DFT results

Q: What does vdW-DF2 give for HexSH adsorbed on Mo(110), with half a layer of O in threefold hollows (2×1) (non-dissociative adsorption, θ = 0.89 nm⁻²) (remark: not checked against measurements; at best metastable, as a reacted form is lower in r2SCAN+rVV10)?
A: The Ead (negative values indicate attraction to the surface) is -1.02 eV.

Q: What does HSE06-D3(BJ)//r²SCAN+rVV10 give for MoO2Cl2 adsorbed on a full inhibitor layer of pivalic acid (bound by tBuCOOH + OH* → C5H9O2* + H2O; 2.8 per nm²) on amorphous SiO2 surface bearing 4.1 OH groups per nm² (slab cell with a surface area of 1.45 nm²) (remark: not checked against measurements; one patch of a glass that a learned potential made; the slab has a lower form)?
A: The molecular ΔE_ads (negative for binding) is -0.70 eV.

Task: estimate the r2SCAN meta-GGA result for an O atom (bonded to 3 Ga and 1 Zn; 2.77 Å from the defect) at an O vacancy (charge 0; the missing O was bonded to 1 In, 2 Ga and 1 Zn; nearest metals In at 1.6 Å, Zn at 2.0 Å, Ga at 2.3 Å, Ga at 2.5 Å and Ga at 2.8 Å) in glassy InGaZnO4 (remark: such values missed their lab check; a learned potential made the glass).
Answer: C_Q (e²qQ/h) of ¹⁷O -3.21 MHz and EFG asymmetry parameter η 0.66

Q: What does transition-state theory on optB88-vdW//r²SCAN+rVV10 give for (cyclopentadienyl)tris(dimethylamido)hafnium adsorbed on a full inhibitor layer of methanesulfonic acid (bound by MeSO3H + OH* → CH3SO3* + H2O; 4.2 per nm²), less one molecule per cell, on amorphous HfO2 with 6.7 OH per nm² (1.19 nm² cell) (remark: not checked against measurements; one patch of a glass that a learned potential made; the reference layer relaxed to a lower form; with estimated vibrations)?
A: The kB T² d ln k_des/dT for molecular desorption at 250 °C is 1.01 eV, the 150 °C rate constant for desorption as the intact molecule, as log10(k/s⁻¹) is 7.0, the 250 °C rate constant for desorption as the intact molecule, as log10(k/s⁻¹) is 9.3 and the 350 °C rate constant for desorption as the intact molecule, as log10(k/s⁻¹) is 10.9.

Q: What does rev-vdW-DF2 give for the elementary step CHNH2* + * → CNH2* + H* on Ir(111) (remark: not checked against measurements)?
A: The reaction energy for separately adsorbed reactants and products is -0.24 eV.

Q: What does r²SCAN+rVV10 give for Rh_3 on unpassivated Si(100) p(2×2) (buckled-dimer reconstruction) (most stable isomer identified, with any surface reaction) (remark: an atom lies within the surface; it reacts with the surface, and a lower structure may well be missing)?
A: The d_min(Rh-Rh) in the cluster is 2.76 Å, the shortest interatomic distance to Si in the surface is 2.28 Å, the net spin magnetization of the cluster by Hirshfeld partitioning is 0.1 μB and the metal–support adhesion energy of the whole cluster, with the free cluster held in its adsorbed shape (positive if bound) is 15.13 eV.

Q: What does r2SCAN meta-GGA give for O on As's site next to Si on Al's site in zinc-blende AlAs (space group F-43m) (charge +1, C3v symmetry, local vibrational mode: the 2nd highest of 5, mostly of atoms other than the defect's O and Si) (remark: may lie within the host's longitudinal optical band)?
A: The proportion of the vibrational mode's kinetic energy carried by an Al neighbour 1.92 Å away from the O of the defect (greatest share of 3 such neighbours) is 0.24, the fractional contribution to the mode's kinetic energy from the 2nd largest contributor of 3 aluminum atoms 1.92 Å from the defect's oxygen is 0.24, the fraction of the mode's kinetic energy on an Al atom 1.92 Å from the defect's O (3rd largest fraction among 3 such atoms) is 0.24 and the proportion of the vibrational mode's kinetic energy localised on the oxygen of the defect is 0.07.

Task: estimate the LC-ωPBE-D3(BJ)/SMD//B3LYP-D4 result for H2O2 + GeH4 → H2O + GeH3(OH) (in water) (purely implicit solvation in pure water, undissociated molecules at 1 M) (remark: checked against only a few measurements).
Answer: reaction free energy at 25 °C -356.7 kJ mol⁻¹

Q: What does B3LYP-D4/C-PCM with no outer waters give for aqueous [Sn(C5H7O2)(OH)3(H2O)] (distorted octahedral, singlet, ligand bound by 2 carbonyl O; ligand, in any protonation state: acetylacetonate)?
A: The shortest bond length from Sn to the ligand's carbonyl O is 2.110 Å, the longest bond length from Sn to the ligand's carbonyl O is 2.121 Å, the shortest tin–hydroxide bond length is 2.017 Å, the d_max(Sn–OH) is 2.025 Å and the distance between tin and the coordinated water oxygen is 2.314 Å.

Q: What does B2GP-PLYP-D3(BJ)//ωB97X-D3(BJ) give for the gas-phase dissociative ionization e⁻ + AlH(NEtMe2) → Al(NEtMe2) + H⁺ + 2 e⁻ (remark: not checked against measurements)?
A: The Eth (thermochemical, 0 K) is 16.61 eV.

Q: What does scalar-relativistic r²SCAN give for a neutral Mo atom interacting with a neutral Ba atom in vacuum (lowest unrestricted SCF solution located)?
A: The 2M_S at R = 0.35 Å is 2, the 2M_S at R = 0.4 Å is 2, the 2M_S at R = 0.45 Å is 2, the 2M_S at R = 0.5 Å is 2, the 2M_S at R = 0.6 Å is 2 and the 2M_S at R = 0.7 Å is 4.

Task: estimate the r²SCAN-D4//ωB97X-D3(BJ) result for the gas-phase dissociation CoF3 → CoF2 + F (remark: not checked against measurements).
Answer: D_0 3.67 eV

Task: estimate the r²SCAN+rVV10 result for the reaction OH* + HCOOH → O2CH* + H2O on amorphous Al2O3 with 7.2 OH per nm² (1.11 nm² cell) (remark: one patch of a glass that a learned potential made; other bonds change too; the slab has a lower form).
Answer: newly formed Al-O bond length in the product 1.85 Å

Q: What does optB88-vdW//PBE0-D3(BJ) give for the gas-phase reaction Al(Me-amd)I2 → AlI2 + Me-amd (Me-amd: N,N'-dimethylacetamidinate) (remark: not checked against measurements)?
A: The reaction enthalpy at 298 K is 459.8 kJ mol⁻¹.

Task: estimate the r2SCAN meta-GGA result for Ru(Zr) in monoclinic ZrO2 (spin magnetic moments of 1 and 0 μB in charge states -3 and -4, respectively, metastable in charge state -3) (remark: one charge is never the lowest (negative U); a lower electronic state was found; one vibration describes it poorly; such values missed their lab check).
Answer: Huang–Rhys factor on the q = -3 potential energy surface, starting from the q = -4 structure 47, effective vibrational energy ħΩ of the charge -3 state along the -3/-4 configuration coordinate 27 meV, Huang–Rhys factor on the q = -4 potential energy surface, starting from the q = -3 structure 42 and effective vibrational energy ħΩ of the charge -4 state along the -3/-4 configuration coordinate 27 meV

Experiment gives Re (hexagonal, P63/mmc) a cohesive energy of 8.03 eV per atom.
Q: What does DFT (PBEsol) give for Re (space group P63/mmc)?
A: The crystal binding energy relative to isolated atoms is 8.79 eV/atom.

Task: estimate the r2SCAN meta-GGA result for Si at the coincidence boundary between Cu (111) and Ru (0001) (preferred site, one solute per 0.72 nm², interface cell of 13:12 surface cells, relative rotation 16.1°, strain applied to Ru -2.7% and -2.7%) (remark: an idealized interface, with no sites tried inside the Ru).
Answer: distance from the Si solute to the nearest Cu atom 2.38 Å, distance from the Si solute to the nearest Ru atom 2.45 Å, atoms-in-molecules (AIM) charge of the Si solute atom 0.24 e and V_Voronoi of the Si solute 12.0 Å^3

Q: What does transition-state theory with Eckart tunneling on CCSD(T)//ωB97X-D3(BJ) give for the abstraction reaction MoBr4 + H → MoBr3 + HBr in the gas phase (remark: not checked against measurements; its basis overbinds saddles with such heavy atoms, so the barrier is probably too low)?
A: The log₁₀[k∞(100 °C)/(cm³ molec⁻¹ s⁻¹)] is -12.0, the log₁₀[k∞(200 °C)/(cm³ molec⁻¹ s⁻¹)] is -11.6, the log₁₀[k∞(300 °C)/(cm³ molec⁻¹ s⁻¹)] is -11.2 and the log₁₀[k∞(400 °C)/(cm³ molec⁻¹ s⁻¹)] is -11.0.

Q: What does DD-RSH-CAM give for B on O's site in rutile TiO2 (space group P42/mnm) (remark: an unsure finite-size correction)?
A: The 300 K emission peak width (FWHM) for capture of a VBM hole by the +4 charge state is 0.77 eV.

Q: What does r2SCAN meta-GGA give for an O atom (of a hydroxyl; neighbours In at 2.10 Å (which has 5 O), In at 2.13 Å (5 O); H at 1.014 Å; 1.01 Å from the defect) at interstitial H (charge -1; as a hydroxyl; nearest metals In at 2.4 Å, In at 2.4 Å, In at 2.5 Å, In at 2.9 Å and Ga at 3.0 Å) in amorphous In-Ga-Zn-O (In:Ga:Zn = 4:1:1) (remark: not checked against measurements; a learned potential made the glass; metals trap two of the electrons, and in HSE06 such forms are almost never as stable as charge +1; includes a lasting rearrangement of the glass; without the cell's charged background, about 0.2 eV higher per unit of positive charge; with the core hole its sign may differ)?
A: The initial-state O 1s core-level shift (CLS) from the mean O binding energy in the defect-free film is 0.63 eV and the change in the atom's initial-state O 1s binding energy on introducing the defect is 0.56 eV.

Task: estimate the a collision-limit estimate on PBE0-D3(BJ) result for the gas-phase reaction [Li(OH)]2 → 2 Li(OH) (remark: not checked against measurements).
Answer: log10 of the upper limit to the high-pressure-limit rate constant (s⁻¹) at 200 °C -11.2, log10 of the upper limit to the high-pressure-limit rate constant (s⁻¹) at 300 °C -6.3 and log10 of the upper limit to the high-pressure-limit rate constant (s⁻¹) at 400 °C -2.9

Task: estimate the PBEsol on r²SCAN+rVV10 geometries result for a freestanding (-101)-oriented monoclinic Hf0.5Zr0.5O2 (P21/c) thin film with a thickness of 8 cation layers (Hf/Zr in alternate layers, double-sided adsorption, 4 H2O per side, cell area 35 Å²) (remark: the same calculation in r2SCAN+rVV10 missed its lab check).
Answer: E_surf (mean of both faces, relative to the crystal and free H2O at 0 K) -0.71 J m-2 and adsorption energy per H2O relative to the bare film (negative if favorable) -1.154 eV

Q: What does LAK on r²SCAN geometries give for an O atom (bonded to 1 In, 1 Ga and 1 Zn at 1.83 to 2.05 Å) in amorphous In-Ga-Zn-O (In:Ga:Zn = 4:2:3) (quenched, defect-free, sample ID 2) (remark: such values missed their lab check; a learned potential made the glass)?
A: The C_Q (e²qQ/h) of ¹⁷O is 3.73 MHz.

Q: What does r²SCAN+rVV10//rev-vdW-DF2 give for the reaction HCl* + O* → OH* + Cl* on Si-terminated Mo3Si(110) (remark: not checked against measurements)?
A: The reaction energy for separately adsorbed reactants and products is -0.98 eV.

Task: estimate the HSE06 on r²SCAN geometries result for an O atom (bonded to 1 In and 2 Ga; 3.92 Å from the defect) at an O vacancy holding one H (charge -1; as H on metal; the missing O was bonded to 2 In and 1 Zn; nearest metals In at 1.6 Å, In at 2.1 Å, In at 2.2 Å, Zn at 2.6 Å and Zn at 3.1 Å) in amorphous In-Ga-Zn-O (In:Ga:Zn = 3:1:1) (remark: such values missed their lab check; a learned potential made the glass; it may ionize in a larger cell; metals trap two of the electrons, and in HSE06 such forms are almost never as stable as charge +1).
Answer: C_Q (e²qQ/h) of ¹⁷O 3.41 MHz

Task: estimate the HISS result for Co(i) in zinc-blende SiGe (ordered-alloy cell, N↑ − N↓ equivalent to 2 μB with defect charge +1 and 3 μB with defect charge 0) (remark: such values missed their lab check).
Answer: ΔE_rel at q = +1, initial geometry q = 0 0.01 eV, Huang–Rhys factor on the q = +1 potential energy surface, starting from the q = 0 structure 0.34, effective vibrational energy ħΩ of the charge +1 state along the +1/0 configuration coordinate 33 meV, ΔE_rel at q = 0, initial geometry q = +1 0.01 eV, Huang–Rhys factor on the q = 0 potential energy surface, starting from the q = +1 structure 0.33 and effective vibrational energy ħΩ of the charge 0 state along the +1/0 configuration coordinate 32 meV

Task: estimate the a collision-limit estimate on r²SCAN-D4//PBE0-D3(BJ) result for the gas-phase reaction MgMe2 → MgMe + Me (remark: not checked against measurements).
Answer: log10 of the upper limit to the high-pressure-limit rate constant (s⁻¹) at 200 °C -9.4, log10 of the upper limit to the high-pressure-limit rate constant (s⁻¹) at 300 °C -4.7 and log10 of the upper limit to the high-pressure-limit rate constant (s⁻¹) at 400 °C -1.5

Q: What does RPBE//rev-vdW-DF2 give for an adlayer of CH3CH(CH2)CH3 on Al/Sc-terminated Al3Sc(111) (1.16 nm² cell) (remark: not checked against measurements; the surface itself rearranges; at best metastable in rev-vdW-DF2; a forced packing, past saturation; may be far too high, as forms that rebuild the surface were set aside)?
A: The E_form per adsorbate (mean, 6.9 nm⁻², reference states CH4(g), H2(g)) is 5.46 eV.

Task: estimate the r2SCAN meta-GGA result for Al(i) in ZrN (space group Fm-3m) (remark: not checked against measurements).
Answer: Al defect formation energy (reference: elemental bulk Al) 8.25 eV

Task: estimate the RPBE//rev-vdW-DF2 result for scission of surface-bound SiFCH3 into surface-bound CH3 and SiF on the Co/Si termination of CoSi(100) (remark: not checked against measurements).
Answer: reaction energy for separately adsorbed reactants and products 0.58 eV

Q: What does RPBE//rev-vdW-DF2 give for the reaction Ti(N(CH3)2)Cl* → Ti(N(CH3)2)* + Cl* on Al-terminated γ-TiAl(110) (remark: may include the slab's own magnetism; the top lies below the separated reactants or products)?
A: The activation energy from the adsorbed reactant is 0.99 eV.

Task: estimate the r2SCAN meta-GGA result for B substituting for Si at the coincidence interface of C54 TiSi2(001) with Ti-terminated TiN(111) (solute density one per 1.38 nm², 7:19 coincidence cell, 4.2° rotation, TiN strained by -3.1% and -3.6%, cell setting with a shortest and c longest) (remark: not checked against measurements; an idealized interface, with no sites tried inside the TiN; the host has moments that may be an artifact; the interface was relaxed in a higher electronic state; the conductor would break within itself first).
Answer: EFS^seg, bulk TiSi2 substitutional site to TiSi2 fracture surface (negative if bound) -2.00 eV